Simulation summary

| Compound | Space group | System | Method | Calculated band gap [eV] | experimental value |
|---|---|---|---|---|---|
| CaAg₂S₂ | I4/mmm | - | GGA-PBEsol | 0.46 | - |
| BaSr₂Y₄O₉ | R3 | - | HSE06 hybrid DFT | 5.15 | - |
| SrYAu₂Ga₂ | P3̄m1 | - | PBEsol+SOC | 0.00 | - |
| ScPdCuGe₂ | I4̄m2 | - | HSE06 hybrid DFT | 0.00 | - |
| La₂PtCuC | P4/mmm | at the lattice parameters of La₂CoCuC | HISS | 0.00 | - |
| CsK₂BiO₄ | I4̄2m | at a pressure of 5 GPa | GGA-PBEsol | 1.90 | - |
| BeRuTi2 | P4/mmm | - | GGA-PBEsol | 0.00 | - |
| 3R-MoTe₂ | R3m | - | TM | 0.84 | MoTe2 (phase not stated): band gap = 1.0 eV (approximate) |
| ZrCuGe2 | P4/nmm | - | HSE12s | 0.00 | - |
| Ga₂Se₂S | Cm | -3% equibiaxial strain in (100) | PBE0+SOC | 2.50 | - |
| Li₂HgBr₄ | I4̄2m | at a pressure of 0.5 GPa | mTASK | 3.81 | - |
| In₂Ga₂Al₂SbAs₅ | P1 | - | GW (G0W0@HSE06) | 1.39 | - |
| AgF₂H | P6₃/mmc | strained +1.5% in shear between [11̄00] and [0001] | HSE06 hybrid DFT | 3.60 | - |
| MgZr₃Pt₂PdAl₂ | Amm2 | - | HSEsol | 0.00 | - |
| Sr₂Zn₂In₂Al₃Ga | C2 | at the lattice parameters of Sr₂Zn₂In₂Cd₃Ga | N12 | 0.00 | - |
| kesterite-type Cu₂ZnSnS₄ | - | - | HSE06 hybrid DFT | 1.31 | - |